Calculated properties

TlNdSiS4 in P21/m; r²SCAN+rVV10; E_f -1.37 eV atom⁻¹
YCo₂Rh₂B₄ in P4₂mc, no. 105; DFT-r2SCAN; partial DOS of Y 4d states at E_F per eV and Y atom 0.27; partial DOS of Co 3d states at E_F per eV and Co atom 0.50; partial DOS of Rh 4d states at E_F per eV and Rh atom 0.29; partial DOS of B 2p states at E_F per eV and B atom 0.15
ZrRuRhZn in Pmmm, no. 47; DFT-r2SCAN; size of the Zn NMR quadrupolar coupling C_Q 3.14 MHz; highest ν_NQR(Zn) 0.860 MHz
C₁₀H₁₀AuCl₅N₂ in Ibam, no. 72; r²SCAN+rVV10; hole effective mass along [001] 1.3 m₀
Nb3SeIBr3Cl3 in P3m1; r²SCAN+rVV10; pressure derivative of the band gap -2.3 meV/GPa; calculated band-gap deformation potential dE_g/d ln V 0.05 eV; calculated logarithmic volume derivative of the minimum direct bandgap 0.05 eV; K 23.8 GPa
WMnP in Pnma, no. 62; DFT-r2SCAN; mean atomic spin moment of manganese including its induced spin density 2 Bohr magnetons
CuFeBr₂Cl₂ in C2, no. 5; r²SCAN+U+rVV10; CBM effective mass 4.20 m₀
RhPdZnIn in Pmmm, no. 47; DFT-r2SCAN; CIELAB lightness L* 78; CIE a* 1; yellowness (b*) 4; metric chroma C*_ab 4